Relaxed structures from a DFT study of Ni(CH2CHCH2)2 adsorbed on Ni/Si-terminated NiSi(111) precovered with 2.6 N(CH3)2 per nm²

They can include metastable forms and reference structures, such as a clean host or a free molecule. Learned potentials proposed many of the starting structures, and made any amorphous part.

A slab (C12H28N3Ni43Si48), relaxed in rev-vdW-DF2 with the first 51 atoms held:
134
Lattice="12.2077 0 0 -3.6401 9.4845 0 0 0 30" pbc="T T F"
Si 10.925 0.632 6
Si 5.643 3.794 6
Si 0.36 6.955 6
Ni 10.224 2.833 6.214
Ni 4.942 5.995 6.214
Ni -0.341 9.156 6.214
Si 5.426 0.475 6.349
Si 0.144 3.637 6.349
Si 7.069 6.798 6.349
Si 1.746 1.488 6.425
Si 8.671 4.65 6.425
Si 3.389 7.811 6.425
Ni 3.874 2.291 6.56
Ni -1.409 5.453 6.56
Ni 5.516 8.614 6.56
Si 8.455 1.331 6.774
Si 3.172 4.492 6.774
Si -2.11 7.654 6.774
Ni 6.365 2.25 7.511
Ni 1.083 5.412 7.511
Ni 8.008 8.573 7.511
Ni -0.119 1.743 7.78
Ni 6.806 4.905 7.78
Ni 1.523 8.066 7.78
Si 9.998 2.662 8.517
Si 4.716 5.824 8.517
Si -0.567 8.985 8.517
Ni 2.372 1.702 8.731
Ni 9.297 4.863 8.731
Ni 4.015 8.025 8.731
Si 6.102 0.357 8.942
Si 4.499 2.505 8.866
Si 0.82 3.518 8.942
Si -0.783 5.667 8.866
Si 7.745 6.68 8.942
Si 6.142 8.828 8.866
Ni 8.229 1.16 9.077
Ni 2.947 4.321 9.077
Ni -2.336 7.483 9.077
Si 0.603 0.2 9.291
Si 7.528 3.361 9.291
Si 2.246 6.522 9.291
Ni 10.721 1.119 10.028
Ni 5.438 4.28 10.028
Ni 0.156 7.441 10.028
Ni 4.236 0.612 10.296
Ni -1.046 3.773 10.296
Ni 5.879 6.934 10.296
Si 2.147 1.531 11.033
Si 9.072 4.692 11.033
Si 3.789 7.854 11.033
Ni 8.367 6.912 11.237
Ni 6.718 0.571 11.302
Ni 1.424 3.728 11.283
Si 8.874 1.386 11.449
Si 5.181 2.379 11.424
Si -0.104 5.544 11.425
Si -1.71 7.681 11.368
Si 6.828 8.713 11.433
Si 3.586 4.519 11.453
Ni 2.05 6.292 11.497
Ni 0.399 0.034 11.576
Ni 7.34 3.176 11.564
Si 6.645 5.383 11.722
Si -0.357 2.232 11.797
Si 1.316 8.523 11.843
Ni -0.793 9.457 12.562
Ni 9.749 3.154 12.722
Ni 4.513 6.267 12.714
Ni 3.298 2.628 12.833
Ni -1.964 5.715 12.823
Ni 4.967 8.874 12.816
Ni 5.814 2.452 13.618
Ni 0.536 5.644 13.607
Si 8.252 6.615 13.625
Ni 7.424 8.828 13.649
Si 6.593 0.243 13.661
Si 1.263 3.41 13.675
Si 2.526 6.73 13.704
Si -1.046 7.491 13.813
Si 0.956 0.054 13.941
Si 9.523 1.171 13.946
Ni 6.651 4.894 13.858
Ni -0.497 1.864 13.984
Si 4.429 4.286 14.017
Si 4.176 1.068 14.234
Ni 1.03 8.347 14.174
Si 5.911 7.231 14.291
Si -1.071 4.149 14.368
Si 7.827 2.916 14.493
Ni 2.113 1.667 15.063
C 3.769 4.571 15.824
H 2.975 5.329 15.787
H -1.642 6.377 16.037
N 5.693 7.332 16.029
H 3.595 7.59 15.989
N -1.335 4.296 16.089
H -2.153 8.542 16.163
C 0.641 8.659 16.205
N 7.831 2.921 16.257
H 4.649 5.002 16.324
H 7.037 4.859 16.401
H 7.768 7.253 16.42
C 1.876 0.033 16.467
H 8.572 0.969 16.462
H 11.073 2.235 16.492
C 3.299 3.384 16.54
H 1.225 3.867 16.526
H 0.361 7.633 16.477
C 3.274 0.174 16.581
H 1.627 8.912 16.618
C 4.431 7.587 16.703
C 1.979 3.123 16.795
C -1.591 5.552 16.762
C 6.828 7.528 16.919
H 6.893 1.18 17.044
C 7.892 1.667 16.975
H 4.076 2.742 16.962
C 10.881 3.183 17.021
C 7.163 3.957 17.019
H 1.211 0.555 17.157
H 3.628 0.986 17.219
H 4.449 8.568 17.209
H 6.912 8.586 17.241
H 9.654 5.521 17.308
H 6.16 3.632 17.369
H 9.911 3.105 17.537
H -0.795 5.787 17.498
H 4.226 6.824 17.479
H 1.691 2.394 17.551
H -0.545 3.321 17.792
H 6.719 6.905 17.827
H 7.75 4.226 17.919
H 8.263 1.813 18.007

A slab (C12H28N3Ni43Si48), relaxed in rev-vdW-DF2 with the first 51 atoms held:
134
Lattice="12.2077 0 0 -3.6401 9.4845 0 0 0 30" pbc="T T F"
Si 10.925 0.632 6
Si 5.643 3.794 6
Si 0.36 6.955 6
Ni 10.224 2.833 6.214
Ni 4.942 5.995 6.214
Ni -0.341 9.156 6.214
Si 5.426 0.475 6.349
Si 0.144 3.637 6.349
Si 7.069 6.798 6.349
Si 1.746 1.488 6.425
Si 8.671 4.65 6.425
Si 3.389 7.811 6.425
Ni 3.874 2.291 6.56
Ni -1.409 5.453 6.56
Ni 5.516 8.614 6.56
Si 8.455 1.331 6.774
Si 3.172 4.492 6.774
Si -2.11 7.654 6.774
Ni 6.365 2.25 7.511
Ni 1.083 5.412 7.511
Ni 8.008 8.573 7.511
Ni -0.119 1.743 7.78
Ni 6.806 4.905 7.78
Ni 1.523 8.066 7.78
Si 9.998 2.662 8.517
Si 4.716 5.824 8.517
Si -0.567 8.985 8.517
Ni 2.372 1.702 8.731
Ni 9.297 4.863 8.731
Ni 4.015 8.025 8.731
Si 6.102 0.357 8.942
Si 4.499 2.505 8.866
Si 0.82 3.518 8.942
Si -0.783 5.667 8.866
Si 7.745 6.68 8.942
Si 6.142 8.828 8.866
Ni 8.229 1.16 9.077
Ni 2.947 4.321 9.077
Ni -2.336 7.483 9.077
Si 0.603 0.2 9.291
Si 7.528 3.361 9.291
Si 2.246 6.522 9.291
Ni 10.721 1.119 10.028
Ni 5.438 4.28 10.028
Ni 0.156 7.441 10.028
Ni 4.236 0.612 10.296
Ni -1.046 3.773 10.296
Ni 5.879 6.934 10.296
Si 2.147 1.531 11.033
Si 9.072 4.692 11.033
Si 3.789 7.854 11.033
Ni 6.699 0.561 11.235
Ni 1.447 3.733 11.205
Ni 8.354 6.914 11.257
Si 8.845 1.365 11.407
Si 3.582 4.523 11.435
Si -1.702 7.725 11.429
Si 6.811 8.718 11.422
Si 5.134 2.389 11.474
Si -0.124 5.554 11.462
Ni 0.393 0.06 11.609
Ni 7.296 3.175 11.576
Ni 2.017 6.323 11.565
Si -0.323 2.242 11.78
Si 6.607 5.385 11.758
Si 1.285 8.54 11.798
Ni 9.772 3.153 12.594
Ni 2.781 0.012 12.71
Ni 4.486 6.283 12.662
Ni -2.014 5.802 12.788
Ni 4.931 8.932 12.835
Ni 3.258 2.68 12.916
Si 1.228 3.602 13.528
Si 6.518 0.284 13.565
Si 8.169 6.588 13.615
Ni 7.394 8.824 13.6
Ni 5.74 2.53 13.658
Ni 0.417 5.743 13.707
Si 9.496 1.229 13.942
Si 7.855 3.239 13.939
Ni 6.431 5.023 13.922
Si 2.56 6.403 13.85
Ni -0.526 1.927 13.982
Ni 1.103 8.16 13.974
Si 0.926 0.029 14.101
Si -1.158 7.514 14.081
Si 4.194 0.976 14.281
Si -1.173 4.19 14.27
Si 4.231 4.321 14.327
Si 5.813 7.295 14.308
N 0.51 1.127 15.587
H 2.154 2.488 15.709
H 4.208 9.081 15.893
H 9.464 6.331 16.002
N 5.6 7.507 16.037
C 4.073 0.527 16.145
N 3.991 4.28 16.084
C -1.662 4.425 16.107
Ni -0.23 7.128 16.109
H 2.129 8.554 16.063
H 7.569 9.201 16.068
H 2.104 5.238 16.201
C 1.339 2.091 16.327
H 9.607 3.854 16.265
H 3.011 0.405 16.394
H 5.765 3.18 16.415
C -1.864 5.866 16.465
H 6.982 5.993 16.538
C 1.124 8.702 16.464
C 11.862 0.439 16.575
C 4.808 8.557 16.65
H 0.712 2.932 16.66
H 4.469 1.336 16.777
H -0.893 3.974 16.754
C 2.976 5 16.83
C 4.999 3.729 16.981
C 6.464 6.846 17
H 11.232 1.176 17.103
H 1.77 1.626 17.231
H 3.367 5.952 17.244
H 5.448 9.311 17.154
H -3.358 9.395 17.319
H 7.229 7.536 17.412
H 4.125 8.142 17.416
H 5.503 4.514 17.569
C -1.364 6.445 17.633
C 0.795 7.995 17.627
H 4.526 3.043 17.709
H 2.624 4.388 17.684
H 5.873 6.477 17.857
H 1.495 7.257 18.033
H -1.869 7.312 18.07
H -0.772 5.85 18.337
H 0.108 8.431 18.356

A slab (C12H28N3Ni43Si48), relaxed in rev-vdW-DF2 with the first 51 atoms held:
134
Lattice="12.2077 0 0 -3.6401 9.4845 0 0 0 30" pbc="T T F"
Si 10.925 0.632 6
Si 5.643 3.794 6
Si 0.36 6.955 6
Ni 10.224 2.833 6.214
Ni 4.942 5.995 6.214
Ni -0.341 9.156 6.214
Si 5.426 0.475 6.349
Si 0.144 3.637 6.349
Si 7.069 6.798 6.349
Si 1.746 1.488 6.425
Si 8.671 4.65 6.425
Si 3.389 7.811 6.425
Ni 3.874 2.291 6.56
Ni -1.409 5.453 6.56
Ni 5.516 8.614 6.56
Si 8.455 1.331 6.774
Si 3.172 4.492 6.774
Si -2.11 7.654 6.774
Ni 6.365 2.25 7.511
Ni 1.083 5.412 7.511
Ni 8.008 8.573 7.511
Ni -0.119 1.743 7.78
Ni 6.806 4.905 7.78
Ni 1.523 8.066 7.78
Si 9.998 2.662 8.517
Si 4.716 5.824 8.517
Si -0.567 8.985 8.517
Ni 2.372 1.702 8.731
Ni 9.297 4.863 8.731
Ni 4.015 8.025 8.731
Si 6.102 0.357 8.942
Si 4.499 2.505 8.866
Si 0.82 3.518 8.942
Si -0.783 5.667 8.866
Si 7.745 6.68 8.942
Si 6.142 8.828 8.866
Ni 8.229 1.16 9.077
Ni 2.947 4.321 9.077
Ni -2.336 7.483 9.077
Si 0.603 0.2 9.291
Si 7.528 3.361 9.291
Si 2.246 6.522 9.291
Ni 10.721 1.119 10.028
Ni 5.438 4.28 10.028
Ni 0.156 7.441 10.028
Ni 4.236 0.612 10.296
Ni -1.046 3.773 10.296
Ni 5.879 6.934 10.296
Si 2.147 1.531 11.033
Si 9.072 4.692 11.033
Si 3.789 7.854 11.033
Ni 6.74 0.591 11.218
Ni 1.425 3.726 11.216
Ni 8.371 6.918 11.287
Si 8.867 1.416 11.404
Si 3.573 4.504 11.415
Si -0.125 5.559 11.416
Si 6.829 8.723 11.402
Si 5.182 2.38 11.476
Si -1.686 7.696 11.47
Ni 0.406 0.047 11.632
Ni 7.324 3.194 11.585
Ni 2.044 6.335 11.574
Si 6.618 5.394 11.733
Si 1.346 8.554 11.727
Si -0.382 2.228 11.809
Ni 4.479 6.285 12.582
Ni -0.828 9.471 12.681
Ni 3.259 2.593 12.849
Ni 9.679 3.172 12.797
Ni -1.986 5.782 12.836
Ni 4.952 8.878 12.793
Si 1.218 3.475 13.52
Si 6.592 0.343 13.563
Ni 0.489 5.684 13.581
Ni 7.388 8.701 13.601
Ni 5.769 2.537 13.692
Si 8.168 6.492 13.653
Si 9.531 1.129 13.848
Ni 6.38 4.994 13.869
Ni 1.213 8.206 13.866
Ni -0.502 1.825 14.012
Si 4.2 4.353 13.969
Si 2.575 6.33 14.009
Si -0.991 7.471 14.148
Si -2.688 9.353 14.106
Si 4.227 0.953 14.239
Si 7.855 3.254 14.329
Si -1.068 4.195 14.325
Si 5.753 7.209 14.317
N 0.512 0.905 15.616
H 2.031 2.383 15.785
Ni 0.787 6.934 15.836
N 5.253 7.285 16
C 4.063 0.574 16.105
N 8.091 3.37 16.076
H 7.701 8.834 16.066
H 5.501 9.361 16.072
H 1.588 4.463 16.203
C -1.269 4.566 16.197
H 6.991 5.156 16.226
H 2.403 9.084 16.247
H 3.034 0.236 16.287
H 9.954 5.054 16.268
H 4.735 5.253 16.314
H 9.415 1.773 16.376
C 1.284 1.873 16.406
C 1.348 8.934 16.491
C 11.95 0.1 16.586
H 4.252 1.469 16.729
H -1.365 3.606 16.733
C 5.189 8.537 16.72
H 0.594 2.62 16.825
C 4.705 6.224 16.826
C 8.652 2.344 16.923
C 7.354 4.338 16.865
C 1.139 5.189 16.878
C -0.234 5.396 16.903
H 3.651 6.442 17.078
H 4.158 8.744 17.064
H 11.294 0.754 17.184
H 1.792 1.384 17.254
H 7.879 1.64 17.291
H -3.205 9.061 17.275
H 6.483 3.878 17.375
C 1.042 8.048 17.524
H 8.009 4.777 17.645
H 5.838 8.525 17.62
H 1.753 5.473 17.735
H 9.136 2.798 17.809
H -0.633 5.955 17.758
H 5.273 6.136 17.774
H 0.074 8.125 18.03
H 1.841 7.578 18.103

A slab (C12H28N3Ni43Si48), relaxed in rev-vdW-DF2 with the first 51 atoms held:
134
Lattice="12.2077 0 0 -3.6401 9.4845 0 0 0 30" pbc="T T F"
Si 10.925 0.632 6
Si 5.643 3.794 6
Si 0.36 6.955 6
Ni 10.224 2.833 6.214
Ni 4.942 5.995 6.214
Ni -0.341 9.156 6.214
Si 5.426 0.475 6.349
Si 0.144 3.637 6.349
Si 7.069 6.798 6.349
Si 1.746 1.488 6.425
Si 8.671 4.65 6.425
Si 3.389 7.811 6.425
Ni 3.874 2.291 6.56
Ni -1.409 5.453 6.56
Ni 5.516 8.614 6.56
Si 8.455 1.331 6.774
Si 3.172 4.492 6.774
Si -2.11 7.654 6.774
Ni 6.365 2.25 7.511
Ni 1.083 5.412 7.511
Ni 8.008 8.573 7.511
Ni -0.119 1.743 7.78
Ni 6.806 4.905 7.78
Ni 1.523 8.066 7.78
Si 9.998 2.662 8.517
Si 4.716 5.824 8.517
Si -0.567 8.985 8.517
Ni 2.372 1.702 8.731
Ni 9.297 4.863 8.731
Ni 4.015 8.025 8.731
Si 6.102 0.357 8.942
Si 4.499 2.505 8.866
Si 0.82 3.518 8.942
Si -0.783 5.667 8.866
Si 7.745 6.68 8.942
Si 6.142 8.828 8.866
Ni 8.229 1.16 9.077
Ni 2.947 4.321 9.077
Ni -2.336 7.483 9.077
Si 0.603 0.2 9.291
Si 7.528 3.361 9.291
Si 2.246 6.522 9.291
Ni 10.721 1.119 10.028
Ni 5.438 4.28 10.028
Ni 0.156 7.441 10.028
Ni 4.236 0.612 10.296
Ni -1.046 3.773 10.296
Ni 5.879 6.934 10.296
Si 2.147 1.531 11.033
Si 9.072 4.692 11.033
Si 3.789 7.854 11.033
Ni 6.734 0.586 11.222
Ni 1.433 3.729 11.21
Ni 8.368 6.917 11.286
Si 8.858 1.421 11.395
Si 3.583 4.521 11.429
Si -0.124 5.557 11.426
Si 6.828 8.722 11.384
Si 5.169 2.383 11.463
Si -1.686 7.699 11.466
Ni 0.415 0.05 11.608
Ni 7.318 3.188 11.576
Ni 2.042 6.333 11.574
Si 6.606 5.389 11.748
Si 1.343 8.553 11.738
Si -0.376 2.234 11.803
Ni 4.482 6.296 12.624
Ni -0.831 9.479 12.679
Ni 9.641 3.16 12.85
Ni -1.989 5.786 12.832
Ni 4.954 8.864 12.816
Ni 3.251 2.62 12.85
Si 1.213 3.506 13.521
Ni 7.452 8.72 13.546
Si 6.569 0.333 13.565
Ni 0.469 5.7 13.605
Si 8.185 6.481 13.643
Ni 5.739 2.528 13.665
Si 9.601 1.085 13.798
Ni 6.403 4.973 13.89
Ni 1.19 8.219 13.884
Ni -0.48 1.855 14.004
Si 4.2 4.37 14.016
Si 2.557 6.351 13.988
Si -2.672 9.403 14.123
Si 4.196 0.97 14.24
Si -1.018 7.489 14.152
Si 7.819 3.191 14.342
Si -1.096 4.207 14.334
Si 5.873 7.232 14.277
N 0.482 0.972 15.624
H 2.015 2.436 15.825
Ni 0.68 6.988 15.864
H 3.681 7.887 15.933
N 5.67 7.248 16.02
H 7.514 9.048 16.044
C 3.971 0.616 16.102
N 7.935 2.951 16.091
H 2.939 0.27 16.245
H 9.69 1.787 16.166
H 1.498 4.531 16.236
C -1.348 4.568 16.205
H 9.851 5.013 16.266
H 2.308 9.159 16.328
C 1.253 1.929 16.431
H 6.113 3.962 16.433
H 7.629 6.585 16.469
C 1.247 8.987 16.527
C 11.884 0.182 16.578
H 4.127 1.517 16.724
H 10.792 3.607 16.745
C 4.403 7.507 16.665
C 8.797 2.006 16.767
H 0.562 2.679 16.842
C 1.034 5.252 16.907
C -0.344 5.433 16.92
H 8.274 1.045 16.962
C 6.814 3.296 16.954
C 6.678 6.816 16.973
H 3.981 6.588 17.121
H -3.304 9.015 17.184
H 11.348 0.859 17.265
H 1.743 1.431 17.285
H 6.258 2.387 17.263
H 6.348 5.913 17.515
H 4.52 8.259 17.472
C 0.915 8.102 17.552
H 9.129 2.409 17.744
H 6.858 7.605 17.729
H 1.642 5.553 17.762
H -0.765 5.991 17.765
H 7.176 3.793 17.874
H -0.066 8.176 18.034
H 1.7 7.634 18.151

A slab (C12H28N3Ni43Si48), relaxed in rev-vdW-DF2 with the first 51 atoms held:
134
Lattice="12.2077 0 0 -3.6401 9.4845 0 0 0 30" pbc="T T F"
Si 10.925 0.632 6
Si 5.643 3.794 6
Si 0.36 6.955 6
Ni 10.224 2.833 6.214
Ni 4.942 5.995 6.214
Ni -0.341 9.156 6.214
Si 5.426 0.475 6.349
Si 0.144 3.637 6.349
Si 7.069 6.798 6.349
Si 1.746 1.488 6.425
Si 8.671 4.65 6.425
Si 3.389 7.811 6.425
Ni 3.874 2.291 6.56
Ni -1.409 5.453 6.56
Ni 5.516 8.614 6.56
Si 8.455 1.331 6.774
Si 3.172 4.492 6.774
Si -2.11 7.654 6.774
Ni 6.365 2.25 7.511
Ni 1.083 5.412 7.511
Ni 8.008 8.573 7.511
Ni -0.119 1.743 7.78
Ni 6.806 4.905 7.78
Ni 1.523 8.066 7.78
Si 9.998 2.662 8.517
Si 4.716 5.824 8.517
Si -0.567 8.985 8.517
Ni 2.372 1.702 8.731
Ni 9.297 4.863 8.731
Ni 4.015 8.025 8.731
Si 6.102 0.357 8.942
Si 4.499 2.505 8.866
Si 0.82 3.518 8.942
Si -0.783 5.667 8.866
Si 7.745 6.68 8.942
Si 6.142 8.828 8.866
Ni 8.229 1.16 9.077
Ni 2.947 4.321 9.077
Ni -2.336 7.483 9.077
Si 0.603 0.2 9.291
Si 7.528 3.361 9.291
Si 2.246 6.522 9.291
Ni 10.721 1.119 10.028
Ni 5.438 4.28 10.028
Ni 0.156 7.441 10.028
Ni 4.236 0.612 10.296
Ni -1.046 3.773 10.296
Ni 5.879 6.934 10.296
Si 2.147 1.531 11.033
Si 9.072 4.692 11.033
Si 3.789 7.854 11.033
Ni 8.374 6.918 11.234
Ni 6.714 0.582 11.278
Ni 1.433 3.722 11.265
Si 8.86 1.37 11.405
Si 5.178 2.385 11.388
Si -0.114 5.558 11.43
Si -1.673 7.723 11.443
Si 6.825 8.713 11.411
Ni 7.344 3.172 11.527
Si 3.583 4.499 11.471
Ni 2.053 6.306 11.523
Ni -3.225 9.48 11.545
Si 6.658 5.378 11.722
Si 1.311 8.53 11.763
Si -0.348 2.21 11.857
Ni 9.768 3.159 12.593
Ni 4.538 6.222 12.743
Ni 3.327 2.559 12.838
Ni -1.975 5.841 12.829
Ni 4.958 8.867 12.8
Ni -0.855 9.438 12.828
Ni 5.868 2.425 13.519
Si 6.569 0.178 13.624
Si 1.304 3.494 13.629
Ni 0.569 5.688 13.62
Si 8.227 6.65 13.619
Ni 7.364 8.828 13.624
Si 2.601 6.656 13.783
Si 0.811 0.195 13.854
Si 9.437 1.218 13.882
Ni 6.667 4.896 13.867
Ni 1.082 8.249 13.947
Si 4.478 4.204 14.032
Si -1.068 4.216 14.087
Ni -0.634 2 14.172
Si -1.026 7.37 14.246
Si 5.873 7.233 14.32
Si 4.284 1.029 14.385
Si 7.801 2.917 14.544
Ni 1.933 1.845 15.017
C 3.814 4.099 15.833
H 2.981 4.808 15.962
H 9.145 6.097 15.953
N -1.293 7.244 15.989
N 5.613 7.341 16.048
H 3.521 7.031 16.051
C 4.404 1.618 16.218
C 11.266 1.922 16.239
C 3.347 2.705 16.217
N 7.873 2.944 16.302
H 10.803 0.952 16.43
H 5.428 1.97 16.43
H 7.107 4.894 16.441
H 7.639 7.797 16.413
H 0.548 8.205 16.376
H 8.467 0.932 16.46
H 10.633 2.758 16.55
H 4.636 4.431 16.5
C 0.436 2.005 16.644
C -2.191 6.288 16.595
H -2.783 9.373 16.588
C 1.287 0.884 16.735
C 4.335 7.308 16.735
H -1.69 5.306 16.773
H 4.151 0.808 16.916
C -0.175 7.539 16.874
H 0.787 2.976 17.012
C 6.695 7.676 16.96
C 8.132 1.761 17.102
C 7.402 4.061 17.099
H 2.819 2.768 17.184
H 0.373 6.614 17.154
H 4.087 8.301 17.16
H 2.144 0.906 17.408
H 6.484 8.625 17.491
H 7.212 1.433 17.628
H 4.351 6.579 17.568
H -2.55 6.655 17.575
H 6.525 3.776 17.714
H 6.825 6.891 17.731
H 8.19 4.419 17.791
H -0.528 8.026 17.802
H 8.908 1.945 17.869

A slab (C12H28N3Ni43Si48), relaxed in rev-vdW-DF2 with the first 51 atoms held:
134
Lattice="12.2077 0 0 -3.6401 9.4845 0 0 0 30" pbc="T T F"
Si 10.925 0.632 6
Si 5.643 3.794 6
Si 0.36 6.955 6
Ni 10.224 2.833 6.214
Ni 4.942 5.995 6.214
Ni -0.341 9.156 6.214
Si 5.426 0.475 6.349
Si 0.144 3.637 6.349
Si 7.069 6.798 6.349
Si 1.746 1.488 6.425
Si 8.671 4.65 6.425
Si 3.389 7.811 6.425
Ni 3.874 2.291 6.56
Ni -1.409 5.453 6.56
Ni 5.516 8.614 6.56
Si 8.455 1.331 6.774
Si 3.172 4.492 6.774
Si -2.11 7.654 6.774
Ni 6.365 2.25 7.511
Ni 1.083 5.412 7.511
Ni 8.008 8.573 7.511
Ni -0.119 1.743 7.78
Ni 6.806 4.905 7.78
Ni 1.523 8.066 7.78
Si 9.998 2.662 8.517
Si 4.716 5.824 8.517
Si -0.567 8.985 8.517
Ni 2.372 1.702 8.731
Ni 9.297 4.863 8.731
Ni 4.015 8.025 8.731
Si 6.102 0.357 8.942
Si 4.499 2.505 8.866
Si 0.82 3.518 8.942
Si -0.783 5.667 8.866
Si 7.745 6.68 8.942
Si 6.142 8.828 8.866
Ni 8.229 1.16 9.077
Ni 2.947 4.321 9.077
Ni -2.336 7.483 9.077
Si 0.603 0.2 9.291
Si 7.528 3.361 9.291
Si 2.246 6.522 9.291
Ni 10.721 1.119 10.028
Ni 5.438 4.28 10.028
Ni 0.156 7.441 10.028
Ni 4.236 0.612 10.296
Ni -1.046 3.773 10.296
Ni 5.879 6.934 10.296
Si 2.147 1.531 11.033
Si 9.072 4.692 11.033
Si 3.789 7.854 11.033
Ni 6.713 0.568 11.257
Ni 1.42 3.724 11.26
Ni 8.347 6.89 11.262
Si 8.869 1.362 11.435
Si 3.574 4.511 11.424
Si -1.707 7.673 11.428
Si 5.161 2.381 11.476
Si -0.124 5.546 11.454
Si 6.805 8.706 11.473
Ni 7.31 3.163 11.568
Ni 2.028 6.331 11.574
Ni -3.253 9.482 11.564
Si -0.335 2.209 11.782
Si 6.614 5.379 11.763
Si 1.329 8.541 11.76
Ni 4.496 6.304 12.577
Ni -0.793 9.461 12.584
Ni 9.761 3.157 12.656
Ni -2.015 5.79 12.842
Ni 3.271 2.613 12.852
Ni 4.915 8.932 12.852
Si 6.505 0.274 13.635
Si 1.224 3.421 13.624
Ni 0.471 5.678 13.641
Ni 5.709 2.507 13.697
Si 8.153 6.592 13.659
Ni 7.376 8.827 13.684
Si 0.931 0.072 13.921
Si 7.817 3.221 13.904
Ni 6.403 5.029 13.933
Si 2.59 6.386 13.932
Ni 1.133 8.177 13.93
Si 9.511 1.193 13.99
Ni -0.511 1.867 13.966
Si 4.215 4.387 13.992
Si -1.062 7.536 14.014
Si 4.108 0.951 14.323
Si -1.115 4.177 14.304
Si 5.755 7.291 14.323
N 3.698 0.992 16.014
H 2.75 2.874 15.957
N -1.31 4.218 16.041
N 5.368 7.329 16.018
H 4.316 9.158 15.981
H 8.848 3.715 16.155
H 0.746 4.575 16.386
H 6.474 5.577 16.424
H 1.035 8.649 16.419
C 3.039 2.098 16.68
C 9.614 4.272 16.717
C 4.566 8.345 16.676
H -3.215 9.321 16.693
H 9.253 5.315 16.835
C -0.22 4.672 16.9
C 5.796 6.281 16.932
C 0.492 9.449 16.947
H 3.618 7.917 17.059
H 11.129 1.709 17.202
H 2.121 1.753 17.199
H -0.345 5.739 17.179
H 4.931 5.699 17.309
H 3.705 2.561 17.438
H 5.12 8.779 17.53
H -0.374 8.991 17.464
C 8.402 9.279 17.618
H 4.804 0.393 17.719
H 9.696 3.82 17.721
H -0.197 4.069 17.823
H 6.327 6.719 17.798
C 11.23 0.907 17.938
H -2.685 7.58 18.361
H 10.399 0.81 18.647
C 8.753 8.318 18.593
Ni 0.592 0.713 19.188
H 1.674 2.957 19.251
H 8.042 8.022 19.374
H 2.991 0.695 19.779
C 0.927 2.553 19.942
H 0.12 3.238 20.205
C 2.15 0.483 20.447
C 1.271 1.516 20.843
H -1.371 9.091 21.084
H 0.638 1.356 21.723

A slab (C6H18N3Ni42Si48), relaxed in rev-vdW-DF2 with the first 51 atoms held:
117
Lattice="12.2077 0 0 -3.6401 9.4845 0 0 0 30" pbc="T T F"
Si 10.925 0.632 6
Si 5.643 3.794 6
Si 0.36 6.955 6
Ni 10.224 2.833 6.214
Ni 4.942 5.995 6.214
Ni -0.341 9.156 6.214
Si 5.426 0.475 6.349
Si 0.144 3.637 6.349
Si 7.069 6.798 6.349
Si 1.746 1.488 6.425
Si 8.671 4.65 6.425
Si 3.389 7.811 6.425
Ni 3.874 2.291 6.56
Ni -1.409 5.453 6.56
Ni 5.516 8.614 6.56
Si 8.455 1.331 6.774
Si 3.172 4.492 6.774
Si -2.11 7.654 6.774
Ni 6.365 2.25 7.511
Ni 1.083 5.412 7.511
Ni 8.008 8.573 7.511
Ni -0.119 1.743 7.78
Ni 6.806 4.905 7.78
Ni 1.523 8.066 7.78
Si 9.998 2.662 8.517
Si 4.716 5.824 8.517
Si -0.567 8.985 8.517
Ni 2.372 1.702 8.731
Ni 9.297 4.863 8.731
Ni 4.015 8.025 8.731
Si 6.102 0.357 8.942
Si 4.499 2.505 8.866
Si 0.82 3.518 8.942
Si -0.783 5.667 8.866
Si 7.745 6.68 8.942
Si 6.142 8.828 8.866
Ni 8.229 1.16 9.077
Ni 2.947 4.321 9.077
Ni -2.336 7.483 9.077
Si 0.603 0.2 9.291
Si 7.528 3.361 9.291
Si 2.246 6.522 9.291
Ni 10.721 1.119 10.028
Ni 5.438 4.28 10.028
Ni 0.156 7.441 10.028
Ni 4.236 0.612 10.296
Ni -1.046 3.773 10.296
Ni 5.879 6.934 10.296
Si 2.147 1.531 11.033
Si 9.072 4.692 11.033
Si 3.789 7.854 11.033
Ni 6.738 0.571 11.242
Ni 8.356 6.894 11.247
Ni 1.42 3.727 11.254
Si 8.873 1.413 11.424
Si 3.581 4.515 11.426
Si -1.706 7.669 11.417
Si 6.815 8.712 11.431
Si 5.183 2.371 11.481
Si -0.116 5.544 11.464
Ni 0.39 0.013 11.568
Ni 7.324 3.183 11.568
Ni 2.038 6.332 11.559
Si -0.358 2.224 11.778
Si 6.605 5.381 11.757
Si 1.337 8.555 11.797
Ni -0.783 9.465 12.539
Ni 4.477 6.308 12.639
Ni 3.275 2.6 12.837
Ni 9.656 3.173 12.81
Ni 4.937 8.912 12.806
Ni -2.003 5.779 12.854
Si 6.584 0.322 13.637
Si 1.24 3.458 13.629
Si 8.158 6.562 13.612
Ni 7.409 8.82 13.627
Ni 5.737 2.529 13.705
Ni 0.467 5.718 13.652
Si 0.957 0.051 13.92
Si 9.539 1.15 13.905
Ni -0.481 1.858 13.95
Ni 6.397 5.012 13.908
Si 2.56 6.449 13.893
Si 4.201 4.353 13.995
Si -1.054 7.558 14
Ni 1.135 8.233 13.996
Si 4.206 0.94 14.25
Si -1.088 4.162 14.333
Si 5.831 7.302 14.286
Si 7.816 3.174 14.378
H 9.294 5.594 16.033
N 5.651 7.317 16.023
N 7.95 3.171 16.129
N -1.205 4.36 16.063
H 3.678 6.57 16.15
H 9.573 1.833 16.345
H 7.663 7.899 16.312
H 6.433 4.627 16.351
H 0.474 3.145 16.47
C -2.043 5.381 16.667
H -1.482 6.327 16.824
C 4.422 7.1 16.762
C 8.725 2.235 16.92
C 6.968 3.871 16.947
C 6.731 7.783 16.883
C -0.137 3.922 16.951
H 3.969 8.056 17.091
H 0.526 4.763 17.235
H 8.103 1.383 17.265
H 6.489 8.766 17.333
H 6.217 3.172 17.367
H 9.799 5.039 17.652
H 4.619 6.487 17.661
H 6.902 7.064 17.706
H 9.137 2.736 17.816
H 7.468 4.385 17.789
H -0.563 3.495 17.877
